Formula, Space group, Case, Method, Remark, Result, observed
monoclinic CaCo5O10, C2/c, temperature: 300, Boltzmann equation in the hybrid HSE06, "without scattering by spins, k-mesh untested", "average lattice thermal conductivity at 300 K from the Boltzmann transport equation (HSE06) 27.08 W m⁻¹ K⁻¹; smallest eigenvalue of κ_lat (HSE06, phonon BTE, T = 300 K) 2.26 W m⁻¹ K⁻¹; anisotropy factor κ_lat(max)/κ_lat(min) at T = 300 K from the BTE with the HSE06 hybrid functional 19.58", -
monoclinic P2S3 (diphosphorus trisulfide), P2/c, temperature: 300, Boltzmann equation in the hybrid HSE06+D3, -, "average lattice thermal conductivity at 300 K from the Boltzmann transport equation (HSE06) 4.27 W m⁻¹ K⁻¹; smallest eigenvalue of κ_lat (HSE06, phonon BTE, T = 300 K) 0.84 W m⁻¹ K⁻¹; anisotropy factor κ_lat(max)/κ_lat(min) at T = 300 K from the BTE with the HSE06 hybrid functional 9.60; HSE06-BTE average phonon linewidth normalized by frequency at 300 K 1.00 %; relative coherence contribution to the lattice thermal conductivity at 300 K (BTE, HSE06) 6.00 %", -
ZnSe (zinc selenide), -, "temperature: 300, grain: 20", Boltzmann equation in the hybrid HSE06, -, "average lattice thermal conductivity at 300 K from the Boltzmann transport equation (HSE06) 19.24 W m⁻¹ K⁻¹; smallest eigenvalue of κ_lat (HSE06, phonon BTE, T = 300 K) 19.24 W m⁻¹ K⁻¹; anisotropy factor κ_lat(max)/κ_lat(min) at T = 300 K from the BTE with the HSE06 hybrid functional 1.00; HSE06-BTE average phonon linewidth normalized by frequency at 300 K 0.92 %; relative coherence contribution to the lattice thermal conductivity at 300 K (BTE, HSE06) 0.90 %; isotropically averaged κph for 20 nm grains at 300 K at the HSE06 level 4.3 W m⁻¹ K⁻¹", "thermal conductivity 18 W/(m K) (cubic, single crystal)"
Li2BeSiO4, I-4, temperature: 300, Boltzmann equation in the hybrid HSE06, -, "average lattice thermal conductivity at 300 K from the Boltzmann transport equation (HSE06) 27.38 W m⁻¹ K⁻¹; smallest eigenvalue of κ_lat (HSE06, phonon BTE, T = 300 K) 25.80 W m⁻¹ K⁻¹; anisotropy factor κ_lat(max)/κ_lat(min) at T = 300 K from the BTE with the HSE06 hybrid functional 1.18; HSE06-BTE average phonon linewidth normalized by frequency at 300 K 0.71 %; relative coherence contribution to the lattice thermal conductivity at 300 K (BTE, HSE06) 1.12 %", -
ζ-vanadium pentoxide, C2/m, temperature: 300, Boltzmann equation in the hybrid HSE06, -, "average lattice thermal conductivity at 300 K from the Boltzmann transport equation (HSE06) 4.00 W m⁻¹ K⁻¹; smallest principal value of the lattice thermal conductivity tensor at 300 K (HSE06) 1.88 W m⁻¹ K⁻¹; κ_lat anisotropy (most conductive over least conductive direction) at T = 300 K in HSE06 3.4; mean phonon Γ/ω (HSE06, 300 K) 3.2 %; relative coherence contribution to the lattice thermal conductivity at 300 K (BTE, HSE06) 13.90 %", V2O5 (Pmmn): thermal conductivity 4.4 W/(m K) (298 K)
triclinic GeHf2O12Ti3, P-1, temperature: 300, Boltzmann equation in the hybrid HSE06, -, "average lattice thermal conductivity at 300 K from the Boltzmann transport equation (HSE06) 2.78 W m⁻¹ K⁻¹; smallest eigenvalue of κ_lat (HSE06, phonon BTE, T = 300 K) 2.28 W m⁻¹ K⁻¹; anisotropy factor κ_lat(max)/κ_lat(min) at T = 300 K from the BTE with the HSE06 hybrid functional 1.58; HSE06-BTE average phonon linewidth normalized by frequency at 300 K 2.50 %; relative coherence contribution to the lattice thermal conductivity at 300 K (BTE, HSE06) 28.00 %", -
Li2O, P42/mnm, "temperature: 300, grain: 20", Boltzmann equation in the hybrid HSE06, -, "average lattice thermal conductivity at 300 K from the Boltzmann transport equation (HSE06) 21.35 W m⁻¹ K⁻¹; smallest eigenvalue of κ_lat (HSE06, phonon BTE, T = 300 K) 17.17 W m⁻¹ K⁻¹; anisotropy factor κ_lat(max)/κ_lat(min) at T = 300 K from the BTE with the HSE06 hybrid functional 1.73; HSE06-BTE average phonon linewidth normalized by frequency at 300 K 1.60 %; relative coherence contribution to the lattice thermal conductivity at 300 K (BTE, HSE06) 2.51 %; isotropically averaged κph for 20 nm grains at 300 K at the HSE06 level 11.9 W m⁻¹ K⁻¹", -
monoclinic Ca2O5Tl2, C2/m, temperature: 300, Boltzmann equation in the hybrid HSE06, -, "average lattice thermal conductivity at 300 K from the Boltzmann transport equation (HSE06) 2.03 W m⁻¹ K⁻¹; smallest principal value of the lattice thermal conductivity tensor at 300 K (HSE06) 1.37 W m⁻¹ K⁻¹; κ_lat anisotropy (most conductive over least conductive direction) at T = 300 K in HSE06 2.1; mean phonon Γ/ω (HSE06, 300 K) 5.1 %; relative coherence contribution to the lattice thermal conductivity at 300 K (BTE, HSE06) 25.60 %", -
triclinic BiNiO3 (bismuth nickelate), P-1, temperature: 300, Boltzmann equation in the hybrid HSE06, without scattering by spins, "average lattice thermal conductivity at 300 K from the Boltzmann transport equation (HSE06) 2.39 W m⁻¹ K⁻¹; smallest eigenvalue of κ_lat (HSE06, phonon BTE, T = 300 K) 1.87 W m⁻¹ K⁻¹; anisotropy factor κ_lat(max)/κ_lat(min) at T = 300 K from the BTE with the HSE06 hybrid functional 1.62", -
rhombohedral Al9BBeO16, R3m, "temperature: 300, grain: 20", Boltzmann equation in the hybrid HSE06, -, "average lattice thermal conductivity at 300 K from the Boltzmann transport equation (HSE06) 19.56 W m⁻¹ K⁻¹; HSE06-BTE average phonon linewidth normalized by frequency at 300 K 0.87 %; relative coherence contribution to the lattice thermal conductivity at 300 K (BTE, HSE06) 3.49 %; isotropically averaged κph for 20 nm grains at 300 K at the HSE06 level 5.6 W m⁻¹ K⁻¹", -
monoclinic Sr3UO6 (tristrontium uranate), P2_1/c, temperature: 300, Boltzmann equation in the hybrid HSE06, -, "average lattice thermal conductivity at 300 K from the Boltzmann transport equation (HSE06) 1.64 W m⁻¹ K⁻¹; smallest eigenvalue of κ_lat (HSE06, phonon BTE, T = 300 K) 1.58 W m⁻¹ K⁻¹; anisotropy factor κ_lat(max)/κ_lat(min) at T = 300 K from the BTE with the HSE06 hybrid functional 1.07; mean phonon Γ/ω (HSE06, 300 K) 5.6 %; relative coherence contribution to the lattice thermal conductivity at 300 K (BTE, HSE06) 28.71 %", -
NbBO4, I41/amd, temperature: 300, Boltzmann equation in the hybrid HSE06, -, "average lattice thermal conductivity at 300 K from the Boltzmann transport equation (HSE06) 40.60 W m⁻¹ K⁻¹; smallest eigenvalue of κ_lat (HSE06, phonon BTE, T = 300 K) 36.04 W m⁻¹ K⁻¹; anisotropy factor κ_lat(max)/κ_lat(min) at T = 300 K from the BTE with the HSE06 hybrid functional 1.38; HSE06-BTE average phonon linewidth normalized by frequency at 300 K 0.62 %; relative coherence contribution to the lattice thermal conductivity at 300 K (BTE, HSE06) 1.27 %", -